InSe (0001) [P63/mmc]/K2HgO2 (110) interface by r2SCAN+rVV10 → work of separation per unit area 0.25 J/m^2, minimum distance across the interface d_min 3.34 Å, interface dipole potential 0.36 eV
HfGe2 (001)/OsAl2 (101) interface by r2SCAN+rVV10 → minimum distance across the interface d_min 2.51 Å, interface dipole potential -0.06 eV
crystalline TaAlN2/Al2O3 interface, with 4.5 interfacial O atoms per nm² by r2SCAN meta-GGA (remark: a learned potential made the glass; this method failed its lab check) → WF_eff 4.047 eV
Mo/AlSb (110) interface by r2SCAN meta-GGA → specific interface energy γi 1.16 J/m^2
GdSi/Si (100) interface, with Pt segregation by r2SCAN with HSE06 band edges (remark: this method failed its lab check; 4f levels left out) → Schottky barrier height for electrons 0.40 eV, Schottky barrier height for holes 0.72 eV
CdTe (110)/LaFeO3 (100) interface by r2SCAN+rVV10 with HSE06 band edges → VBM of CdTe relative to LaFeO3 1.61 eV, CBM of CdTe relative to LaFeO3 -0.76 eV
RuAl (110)/Mo2C (101) (ζ-Fe2N structure) interface by r2SCAN+rVV10 → interfacial distance 1.71 Å
junction between AlP and Al0.8125In0.1875As (substrate: GaAs(110)) by HSE06 + spin-orbit coupling → CBM of Al0.8125In0.1875As relative to AlP 0.298 eV, VBM of AlP relative to Al0.8125In0.1875As -0.568 eV, theoretical energy gap of AlP 2.049 eV, theoretical energy gap of Al0.8125In0.1875As 1.779 eV